formula; symmetry; theory; remark; net magnetization [Bohr magnetons per atom]
RbTaN2; P4/nmm; r²SCAN+rVV10; -; 0.00
KV2Mo2O8(AsO4); No. 2; r²SCAN+rVV10; -; 0.00
Cs2C14Te3; No. 2; r²SCAN+rVV10; -; 0.00
Zr7RhInAl; No. 123; GGA-PBEsol; -; 0.00
C14 LuMg2; -; r²SCAN; -; 0.00
SmTcGe; No. 129; r²SCAN; 4f moments left out; 0.10
Mn2ZnB2; Cmmm; r²SCAN; -; 1.14
Dy2O3; R-3m; r²SCAN; 4f moments left out; 0.00
Tm5SiS5; No. 12; r²SCAN; 4f moments left out; 0.00
K2BaGeTe4; No. 114; r²SCAN; -; 0.00
MgZnO2; No. 123; HSE; -; 0.00
Y3C4I2; No. 36; rev-vdW-DF2; -; 0.00
Rb2LiYH6; No. 225; r²SCAN; -; 0.00
Zr4Tl2C3; No. 166; r²SCAN; -; 0.00
MnSc2O4; No. 227; r²SCAN+U; -; 0.00
Cu7Se4; No. 80; r²SCAN; -; 0.00
NaLiTlMgSbSe4; No. 160; r²SCAN; -; 0.00
CuHgTeBr; No. 51; HSE06+D3; -; 0.00
Cs4Au3; R-3m; vdW-DF-cx; the magnetic order is undecided; 0.10
Be2Si4C5; No. 137; r²SCAN; -; 0.00
aluminum orthovanadate; No. 148; r²SCAN+rVV10; -; 0.00
Cu5Sc3In2O10; C2/m; r²SCAN; -; 0.00
β-brass (CuZn); Pm-3m; r²SCAN; -; 0.00
RaBaWO5; C2/m; r²SCAN; -; 0.00